1. a shorted capacitor of polar (Pca21) HfO2 (001) between Mo(110) electrodes, 8 cation planes thick, bcc Mo strained to fit the film, abrupt single-domain model, polarization counted from cubic fluorite, with 1/2 O added and 1/2 H added for each outermost cation at its top interface, polarized away from the top interface, at the interface that the polarization points toward: r2SCAN+rVV10 (remark: not checked against measurements) number of contacts from film O to electrode Mo, normalized by interface area 8.9 per nm², shortest O(film)–Mo(electrode) distance 2.06 Å, average O(film)–Mo(electrode) contact distance 2.14 Å, number of contacts from film Hf to electrode Mo, normalized by interface area 28.0 per nm², shortest Hf(film)–Mo(electrode) distance 2.82 Å, average Hf(film)–Mo(electrode) contact distance 3.23 Å